When Ca3SnPb2Se6 (C2/m) is calculated with rev-vdW-DF2, the cell volume per atom is 28.1 Å³/atom.
We ran PET-MAD-S 1.6 (machine-learned potential) on RbLi2InCl6 (R-3) and found that its formation energy per atom is -1.88 eV per atom.
We ran DFT (PBEsol) on K2ZnO2 (I4/mmm) and found that its cell volume per atom is 19.8 Å³/atom.
When ordered CGe0.5Si2.5 (Pmm2) is calculated with HSE06 hybrid DFT, the formation energy per atom is 0.21 eV per atom.
We ran DFT (PBEsol) on rosiaite-type calcium metaantimonate ((0001) biaxial strain, ε = -1.5%) and found that its strain energy Es is 5.880 meV per atom and its mean in-plane stress (negative in compression) is -4.660 GPa.
When RuTiAl (I4mm) is calculated with PBEsol+SOC, the average DOS within approximately ±0.2 eV of the Fermi level is 0.928 states/eV per atom, the maximum spin magnetic moment on a single atom is 0.447 Bohr magnetons and the maximum magnitude of the site-projected orbital moment is 0.004 Bohr magnetons.
When NbVPd2 (P4/mmm) is calculated with HSE06 hybrid DFT, the average DOS within approximately ±0.2 eV of the Fermi level is 0.582 states/eV per atom.
When Cd4Zn2SeS3Te2 (C2) is calculated with HSE06 hybrid DFT, the cell volume per atom is 27.1 Å³/atom.
We ran r2SCAN meta-GGA on NbTi3Sb2P2 (P3m1) (uniaxial [0001] strain of +1.5%) and found that its frequency of the lowest Γ-point optical mode (negative values denote imaginary frequencies) is 95.54 cm-1.
When MgYPt2Si2 (P-3m1) is calculated with DFT-LDA, the formation energy per atom is -0.98 eV per atom.
When NbPtSi2 (P4/nmm) is calculated with DFT (PBEsol), the average DOS within approximately ±0.2 eV of the Fermi level is 0.501 states/eV per atom, the G_VRH is 105.6 GPa, the Young's modulus E in the Hill approximation is 266.3 GPa, the stiffness matrix element C11 is 316.4 GPa, the stiffness matrix element C12 is 181.1 GPa and the stiffness matrix element C13 is 106.2 GPa.
When CsHF (C2/m) (-0.75% uniaxial strain along [100]) is calculated with HSE06 hybrid DFT, the calculated E_gap is 7.29 eV.
We ran HSEsol on PdRh2Pt (I-4m2) and found that its calculated E_gap is 0.00 eV.
When C3Si4Ge7 (R3m) is calculated with PET-MAD-S 1.6 (machine-learned potential), the G_VRH is 62.03 GPa, the Young's modulus E in the Hill approximation is 154.3 GPa, the stiffness matrix element C11 is 176.4 GPa, the stiffness matrix element C12 is 47.06 GPa, the stiffness matrix element C13 is 57.19 GPa and the stiffness matrix element C33 is 239.7 GPa.
When K2TlPO4 (Imm2) is calculated with DFT (PBEsol), the formation energy per atom is -2.00 eV per atom.
We ran r2SCAN meta-GGA on CoIr3Sb4Te4 (R3) ((0001) biaxial strain, ε = +2.4%) and found that its calculated direct gap Eg,dir is 1.013 eV.